Q: What does r2SCAN+rVV10 give for Ba2CaAs2 [P3m1]?
A: The calculated Eg is 1.52 eV.

Task: estimate the DD-r2SCANH with spin-orbit coupling result for La2NbReN6 [R3].
Answer: calculated Eg 1.52 eV

Task: estimate the r2SCAN+U result for W9Fe2Cs3O30 [P1].
Answer: calculated Eg 0.84 eV

Task: estimate the HSE06 result for Cd3Tl2Te4 [P-3m1].
Answer: calculated Eg 0.95 eV

Task: estimate the r2SCAN+rVV10 result for Cu2Pd3CaAs3 [Cmcm].
Answer: calculated Eg 0.00 eV

Q: What does r2SCAN+rVV10 give for CrFeAgF7 [Cmc2_1]?
A: The calculated Eg is 0.77 eV.

Task: estimate the r2SCAN+rVV10 result for Al2AgLiTe4 [I-4].
Answer: calculated Eg 2.40 eV

Task: estimate the HSE06 result for ReBiO5 [P2_1].
Answer: calculated Eg 3.90 eV

Task: estimate the HSE06 result for AuCsO2 [Cmcm].
Answer: calculated Eg 3.39 eV

Q: What does r2SCAN give for α-ZrNI?
A: The calculated Eg is 1.67 eV.

Q: What does r2SCAN+rVV10 give for Ga2FeSe4 [P-42m]?
A: The calculated Eg is 0.47 eV.

Q: What does HSE06 give for ordered Ba2NBr0.2Cl0.8 [R-3m]?
A: The calculated Eg is 1.90 eV.